Computed values

Crystal  Symmetry  System  lab value  Theory  Computed VBM–CBM gap [eV]
Sb2AsTe  C2/m, No. 12  +3% shear strain between [010] and [100]  -  HISS  0.00
Br  Cmce, No. 64  -  -  evGW0@r2SCAN  3.71
SbGa3N2P2  P3m1, No. 156  -  -  HSE  0.00
3R graphite (C)  -  +2.4% uniaxial strain along [1-100]  unstrained C (diamond, Fd-3m): band gap 5.48 eV (0 K)  GFN1-xTB (tight binding)  0.00
Zr2PtPd  P21/m, No. 11  -  -  r²SCAN  0.00
zeta′-Au5Sn  -  +3% biaxial strain in the (0001) plane  unstrained Au5Sn (R32): band gap 0 eV (a metal, no gap)  mBEEF  0.00
CaVCrB6  Imm2, No. 44  +1.6% biaxial strain in the (001) plane  -  HSE12s  0.00
NbMoAlC  P-3m1  -  -  HSEsol  0.00
Ba2MnZnO2SeS  P3m1, No. 156  spins alternating (0001) planes  -  HSE  1.91
Pt2Cu2Zn  R-3m  -  -  HSE  0.00
Mg4Zn3CdTe8  C2  -  -  DFT-LDA  1.48
GeSb6S10  R-3m, No. 166  at 1 GPa  -  HLE17  0.85